Simulation summary

amorphous In-Ga oxide (In:Ga = 1:1), In atom (bonded to 5 O and 1 H; to 6 O without the defect; 2.24 Å from the defect) at an O vacancy holding one H (charge -1; as H on metal; the missing O was bonded to 2 In and 1 Ga; nearest metals Ga at 1.9 Å, In at 2.3 Å, In at 2.5 Å, In at 3.6 Å and Ga at 3.7 Å) | HSE06 on r2SCAN geometries (remark: such values missed their lab check, which had only other elements; a learned potential made the glass; it may ionize in a larger cell; metals trap two of the electrons, and in HSE06 such forms are almost never as stable as charge +1) | quadrupole coupling constant C_Q of ¹¹⁵In: -375 MHz
gaseous Ru(CO)3(tBu-dad), name: tricarbonyl(1,4-di-tert-butyl-1,4-diazabutadiene)ruthenium | G0W0@ωB97X-D3(BJ)//ωB97X-D3(BJ) (remark: not checked against measurements) | BE of occupied level 31 (levels counted from the highest, degeneracies grouped): 24.6 eV | BE of occupied level 32 (levels counted from the highest, degeneracies grouped): 25.4 eV | BE of occupied level 33 (levels counted from the highest, degeneracies grouped): 27.6 eV | BE of occupied level 34 (levels counted from the highest, degeneracies grouped): 28.5 eV | BE of occupied level 35 (levels counted from the highest, degeneracies grouped): 34.0 eV
a-Si$_2$N$_2$O whose surface holds 1.7 NH$_2$, 3.4 OH and 3.4 NH per nm², Cl atom (bonded to Zr; one of 4 alike) of intact adsorbed ZrCl4, adsorbed at an areal density of 0.85/nm² | PBEsol ΔSCF on r2SCAN+rVV10 geometries (remark: its lab check passed, but had no case like this; one small patch, and a learned potential made the glass; the surface is metastable, as it has a lower form) | binding energy E$_b$ of the chlorine 2p3/2 level with respect to the vacuum level of the surface without adsorbates (calibrated to one measured line): 203.64 eV
alpha-quartz SiO$_2$, Zr–Zr complex (Zr$_\text{Si}$–Zr$_\text{Si}$), net spin moment: 0 μB for charge 0, 1 μB for charge -1, metastable defect configuration for charge 0 | DD-r2SCAN (remark: the same atoms are lower as another defect; the pair isn't bound at some charges; the carrier changes its orbital on the way; such barriers missed their lab check, and real ones can be far lower) | Marcus barrier for conduction-band electron capture by the 0 charge state: 0.00 eV
gaseous Pt(CH3CH(CH3)O)F5 | ωB97X-D3(BJ) (remark: a species has a lower, rearranged form) | magnitude of the dipole moment: 8.44 D
wurtzite InN, substitutional As impurity at the N site (As$_\text{N}$), neutral defects, 1 × 10²⁰ cm⁻³, directionally averaged | PBEsol (partly with r2SCAN force constants) + T-matrix and Boltzmann transport (remark: the same calculation in r2SCAN missed its lab check; the host's gap nearly or wholly closes in this functional) | lattice thermal conductivity κ$_L$ at 200 K: 73.9 W/m·K | lattice thermal conductivity κ$_L$ at 400 K: 41.7 W/m·K | lattice thermal conductivity κ$_L$ at 600 K: 29.0 W/m·K
non-crystalline Zr$_2$Al$_2$O$_7$, one Ne atom, at one cell's bottleneck, in a ring of 4 Al, 1 Zr and 5 O atoms, centred 0.91 Å from the nearest atom of the undisturbed glass, closest contact Ne to O 2.24 Å | rev-vdW-DF2 on r2SCAN+rVV10 geometries (remark: not checked against measurements; a learned potential made the glass; bonds of the glass change) | permeation barrier (highest point on the lowest-barrier path through the glass, relative to the free gas): 3.38 eV | diffusion barrier (highest point on the lowest-barrier path through the glass, relative to the lowest-energy site): 3.06 eV
TiSi in Pnma, osmium impurity atoms dissolved, chemical-potential range limited by precipitation of the pure elements or by vacancies forming spontaneously, without other compounds as competing phases | optB86b-vdW on r2SCAN geometries (remark: the same calculation in r2SCAN missed its lab check) | equilibrium activation energy Q for diffusion via Ti vacancies in the Ti-rich limit, measured from its lowest-energy site: 7.88 eV | Q (V_Ti mechanism, equilibrium, Si-rich, from the most stable site): 4.42 eV
single-layer CuLaP$_2$Se$_6$ with the CuInP$_2$S$_6$ structure, dipole-up state, relaxation started from a polar geometry | LDA (remark: not checked against measurements; another form is lower than the polar one) | lattice constant a: 6.471 Å | thickness d (outermost atomic plane to outermost atomic plane): 3.46 Å | out-of-plane polarization P_2D (positive upward): -1.02 pC/m | ΔV (vacuum above minus vacuum below): -0.115 V
interstitially incorporated Ag in amorphous Al$_3$O$_3$N, E$_F$ − E$_{VBM}$ = E$_g$/2 | HSE06 on r2SCAN geometries (remark: not checked against measurements; a learned potential made the glass) | equilibrium charge state: 1 e
β-Ga$_2$O$_3$, substitutional Re impurity at the Ga site (Re$_\text{Ga}$), Ga site with O coordination number 6 and average bond distance 2.00 Å, supercell moment 1 μB for charge +3, 2 μB for charge +2 | HISS (remark: the carrier changes its orbital on the way; the host also self-traps holes; such barriers missed their lab check, and real ones can be far lower) | classical thermal barrier for hole capture from the 1D configuration-coordinate model, starting charge state +2: 0.03 eV | Marcus barrier height for hole trapping at the defect with charge +2: 0.02 eV
amorphous In-Ga-Zn oxide (In:Ga:Zn = 1:4:1), Ga atom (bonded to 4 O; 3.12 Å from the defect) at interstitial H (charge +1; as a hydroxyl; nearest metals Ga at 2.5 Å, Ga at 2.5 Å, Ga at 2.8 Å, Ga at 2.8 Å and In at 3.0 Å) | r2SCAN (remark: such values missed their lab check; a learned potential made the glass) | C_Q (e²qQ/h) of ⁷¹Ga: 4.9 MHz | asymmetry η$_Q$ of the quadrupole coupling tensor: 0.33
polar orthorhombic ZrO$_2$ (space group Pca2_1) with 3.12% of the cations replaced by Y and 1.56% of the anions replaced by H, cell and ions relaxed to zero stress, single Zr$_{31}$YO$_{63}$H SQS cell | LDA (remark: not checked against measurements) | a: 5.216 Å | lattice parameter b: 5.023 Å | c lattice parameter: 5.041 Å
antipolar orthorhombic (Pbca) Hf0.5Zr0.5O2 with Ga on 12.5% of the cation sites and compensating vacancies on 3.12% of the O sites, clamped to the polar phase's (001) plane at -2% biaxial strain, in its own lowest orientation, one quasi-random Hf14Zr14Ga4O62 cell | PBEsol (remark: not checked against measurements) | ΔE vs. polar Pca21 film: -2.9 meV per formula unit
migration of the F atom deeper into TaSi$_2$ at its Si-terminated (10-12) surface, F coverage 4.9 nm⁻² (5 per cell), least strongly bound atom, lowest-energy adsorption site → lowest-energy subsurface site (depth ≤ 2.15 Å), others stay on the surface | r2SCAN+rVV10 + harmonic transition-state theory on rescaled rev-vdW-DF2 geometries and vibrations (remark: not checked against measurements) | base-10 logarithm of the rate constant in s⁻¹ at 200 °C: -28.7 | base-10 logarithm of the rate constant in s⁻¹ at 300 °C: -21.6 | base-10 logarithm of the rate constant in s⁻¹ at 400 °C: -16.6
the gas-phase silylation WBr5 + SiHCl3 → W(SiCl3)Br4 + HBr | r2SCAN-D4//ωB97X-D3(BJ) (remark: not checked against measurements; strong spin-orbit coupling is left out) | enthalpic barrier at 298 K from infinitely separated reactants along the doublet reaction path: 109.6 kJ/mol
InN:C (P6₃mc) with [C] = 4.5×10²⁰ cm⁻³ (1.39% of In sites), periodic array of neutral dopants, undoped r2SCAN lattice, site symmetry m, no SOC | TASK on r2SCAN geometries (remark: not checked against measurements) | calculated mean in-gap impurity-band position ⟨E$_{IB}$⟩ − E$_{VBM}$: 0.34 eV | calculated E$_{min}$ − E$_{VBM}$ for the impurity band in the gap: 0.32 eV | calculated maximum energy of the in-gap impurity band (IB), referenced to E$_v$: 0.36 eV | filling fraction of the dopant-induced band in the gap: 100 % | dopant (C) contribution to the in-gap defect band: 0.0 % | contribution of the atoms neighboring C to the in-gap impurity band: 56 %
an O vacancy with added S near the interface of amorphous Al2O3 on amorphous InGa3Zn2O8, 0.7 Å into the amorphous Al2O3 from interface 1 | TASK (remark: one site in one model; shallow levels aren't counted; the passivant doesn't stay bonded at the defect; the defect moves or rebonds away from this site; includes a wider rearrangement of the stack; a more oxidized form may be more stable; its depth differs with its charge) | energetically favored charge state with the Fermi level at the top of the valence band of amorphous InGa$_3$Zn$_2$O$_8$: 6 e
MoN in Pnma, Au in an interstitial position (Au$_\text{i}$) | optB86b-vdW on r2SCAN geometries (remark: not checked against measurements; the perfect host can distort, which makes this less sure; it pushes an atom of N off its site) | Au defect formation energy (reference: elemental bulk Au): 9.00 eV
the reaction Cu(dmap)2* → Cu(CH3N(CH3)CH2CH(CH2)O)(dmap)* + H* on Al-terminated θ-CuAl2(001) precovered with 2.7 CH3CH(CH2)CH3 per nm², 1.83 nm² cell, dmap: 1-dimethylamino-2-propoxide | optB88-vdW//rev-vdW-DF2 (remark: the same calculation in rev-vdW-DF2 missed its lab check on clean surfaces' barriers; the surface itself rearranges; the layer rearranges into a higher form than its reference, and a lower one may exist; the search may have missed a lower arrangement of the layer) | energy barrier for the surface reaction from the adsorbed initial state: 1.84 eV
Ge-doped AlAs (F-43m, 6.8×10²⁰ cm⁻³, 3.12% of Al sites substituted), neutral dopants on a regular lattice, r2SCAN cell of the dopant-free crystal, SOC off | r2SCAN (remark: not checked against measurements) | mean energy of the minority-spin Ge s level in the conduction band (above the valence band edge): 1.90 eV | bottom of the minority-spin Ge s level in the conduction band (above the valence band edge): 1.64 eV | top of the minority-spin Ge s level in the conduction band (above the valence band edge): 1.99 eV | filling of the minority-spin Ge s level in the conduction band: 14 % | share on Ge of the minority-spin Ge s level in the conduction band: 29 %
amorphous HfO2 with 6.7 F per nm², ligand transfer F* + B(CH3)3 → CH3* + BF(CH3)2, which hands CH3 to a top Hf atom (originally bonded to 5 F and 1 O), 1.19 nm² cell | ωB97M-V//r2SCAN+rVV10 (remark: r2SCAN+rVV10 missed its lab check on barriers; a lower path may exist; one patch of a glass that a learned potential made; the surface is metastable, as it has a lower form) | energy barrier from the adsorbed state: 0.97 eV | apparent activation barrier relative to the separated reactants: 0.29 eV | E$_a$,rev (from the adsorbed products): 0.15 eV | overall barrier including desorption (largest rise from any state to a later one): 1.35 eV
individual Pd adatom on the (2×1) reconstruction of Si(100) with all dimer atoms singly H-terminated | transition-state theory on r2SCAN+rVV10 (remark: this method missed its lab check on barriers; the adatom is metastable, as it's lower once it enters or rearranges the surface) | single-path hopping rate in the most favorable direction at 25 °C: 10000 s⁻¹ | single-path hopping rate in the most favorable direction at 100 °C: 530000 s⁻¹ | single-path hopping rate in the most favorable direction at 250 °C: 4.8e+07 s⁻¹ | single-path hopping rate in the most favorable direction at 400 °C: 5.8e+08 s⁻¹
thermal ALD of Rh on Rh(211) from [RhCl(PF3)2]2, then CH3OH, doses: 10 Pa for 2 s then 100 Pa for 10 s, with 5 s purges | a mean-field microkinetic model on r2SCAN+rVV10//rev-vdW-DF2 (worse than guessing on published processes) (remark: this model missed its lab check; every site acts as a step edge in the model; the slab's lower magnetic state isn't used; unlimited, CVD-like growth from an endless supply of gas, with solid C favoured) | net Rh growth per cycle at 400 °C: 0.65 atoms/nm²